Q: What does HSE06 on r²SCAN geometries give for an O atom (bonded to 1 In, 1 Ga and 1 Zn; 3.48 Å from the defect) at interstitial H (charge +1; as a hydroxyl; nearest metals Zn at 2.4 Å, In at 2.7 Å, Zn at 2.9 Å, Ga at 3.0 Å and Zn at 3.0 Å) in amorphous InGaZnO4 (cooled at 3 K/ps) (remark: such values missed their lab check; a learned potential made the glass; includes a lasting rearrangement of the glass)?
A: The nuclear quadrupole coupling constant C_Q of ¹⁷O is 5.33 MHz.